Computed values

At the r2SCAN level, Zn₂PdMg (space group I4/mmm, tetragonal) shows a hyperbolic window width of 0.00 eV and an interband ε_2 averaged over 800–2500 nm of 19.

At the r2SCAN level, Y₃PrS₆ (space group P2₁/m, monoclinic) shows a shear modulus G of 35.8 GPa, an E of 92.8 GPa, a Poisson's ratio of 0.30, a ρ_calc of 4.16 g/cm³, a hydrostatic bulk modulus of 75.3 GPa and a universal anisotropy of 0.25.

According to r²SCAN+U, PuIn₃Cl₆ (space group P2₁/c, monoclinic) has an average volume per atom of 32.3 Å³ per atom.

At the r²SCAN shifted to the HSE06 gap level, VLi₇As₄ (space group C2/c, monoclinic) shows a long-wavelength index of refraction of 2.92, an ε_∞ of 8.52, an index of refraction n for 589 nm light of 4.01, a static electronic birefringence of 0.076, a Δn(589 nm) of 0.506 and a lowest photon energy with direct absorption coefficient α_dir ≥ 1 μm⁻¹ of 1.87 eV.

According to r2SCAN, Zn₂IrRh (space group Cm, monoclinic) has a volume-normalised absorption cross-section of a small spherical particle in water over 400–700 nm of 12 μm²/μm³ and a volume-normalised absorption cross-section of a small spherical particle in water over 700–1350 nm of 4.1 μm²/μm³.

According to r²SCAN+rVV10, C₁₆H₁₃ClOS (space group Cc, monoclinic) has a second-order elastic constant C44 of 5.8 GPa, a second-order elastic constant C55 of 2.6 GPa, a second-order elastic constant C66 of 2.2 GPa, a second-order elastic constant C15 of -1.0 GPa, a second-order elastic constant C25 of 0.0 GPa and a second-order elastic constant C35 of -0.4 GPa.

At the HSE06 level, HfPuBa₂O₆ (space group R3̄, rhombohedral) shows a calculated E_g of 3.76 eV.

At the r2SCAN level, Au₅AgSi (space group P4/mmm, tetragonal) shows a bare Drude plasma energy of 7.45 eV, a lowest bare plasma energy over all polarisations of 7.03 eV, a localized surface plasmon resonance quality factor −ε_1/ε_2 at 633 nm of 1.6, a fraction of incident sunlight absorbed by an opaque specimen of 23 %, a luminous transmittance T_lum for a 10 nm thin film of 40 % and a hyperbolic window width of 0.00 eV.

According to r2SCAN, In₃O₃N (space group R3̄m, rhombohedral) has a second-order elastic constant C11 of 250 GPa, a second-order elastic constant C12 of 120 GPa, a second-order elastic constant C13 of 110 GPa, a second-order elastic constant C33 of 271 GPa, a second-order elastic constant C44 of 54.0 GPa and a second-order elastic constant C14 of 19.0 GPa.

According to r2SCAN, TiCuS₂ (space group R3m, rhombohedral) has a hyperbolic window width of 0.00 eV and an interband ε_2 averaged over 800–2500 nm of 5.6.

At the r²SCAN+rVV10 level, YKGeSe₄ (space group P2₁, monoclinic) shows a minimum Ge–Se interatomic distance of 2.32 Å, a minimum Y–Se interatomic distance of 2.91 Å and a minimum K–Se interatomic distance of 3.28 Å.

At the r²SCAN+rVV10 level, AlCa₃Sb₃ (space group Pnma, orthorhombic) shows an energy spacing of the two uppermost valence bands of 0.00 eV.